Calculations on a neutral Va_Zr center (site 3 of 3) in Zr₆C₅N (#164) (36-atom host supercell) with DFT (PBEsol) yield a mean radial shift ⟨Δr⟩ of the defect's first neighbours (negative if inward) of 0.121 Å and a max. displacement of host atoms of 0.123 Å.
Calculations on LiGaSe₂(11-20) (#160) (12.2 Å thick) with r2SCAN+D3(BJ) yield an electron affinity χ of 4.57 eV.
With DFT (PBE), we obtain for AlVC₂ (#156) a volume of 11.4 Å3/atom.
With HSE06@PBE, we obtain for a sheet of WSSe (#8) (2 ML) (remark: doubtful) an ionization energy of 5.27 eV.
Calculations on a neutral Va_Al center (site 1 of 6) in Al₆PAs₃Sb₂ (#25) (24-atom host supercell) with hybrid DFT (HSE06) (remark: doubtful) yield a total spin magnetic moment of the cell of 0.500 μB and a maximum local spin moment of 0.078 μB.
Calculations on a Zn_Al center (site 2 of 2) in InAl₂N₃ (#36) (1 in every 8 substituted) with DFT-LDA yield a unit-cell edge length a of 3.202 Å, a length of lattice vector b of 16.87 Å, a cell parameter along the c axis of 5.251 Å, an average nearest-neighbor distance at the 4-coordinate dopant site of 2.006 Å and a change in cell volume per atom of 1.027 %.
Calculations on a neutral Va_Cd center in CdHfO₃ (#161) (70 atoms per supercell, pure elements as reference) with DFT (r2SCAN) (remark: doubtful: it includes the strain energy of another functional's geometry) yield an E_form of 5.80 eV.
With DFT (PBE), we obtain for Hf₃CN₂ (#139) a formation energy per atom of -1.49 eV per atom.
With revPBE, we obtain for Cs4Br3Cl (Im-3m) a hole conductivity effective mass (directional harmonic mean) of 1.129 m0.
With PBE+D3(BJ), we obtain for InTaS₂Se₂ (#6) a volume of 23.3 Å3/atom.
With PBE0, we obtain for an As_Te center (site 1 of 2) in Mg₃STe₂ (#156) (1 in every 8 substituted) (remark: doubtful) a total spin magnetic moment of the cell of 0.000 μB and a maximum local spin moment of 0.000 μB.
With PBE+D3(BJ), we obtain for a sheet of Al₂SeS (#160) (3 ML) (remark: doubtful) an electron affinity χ of 4.06 eV.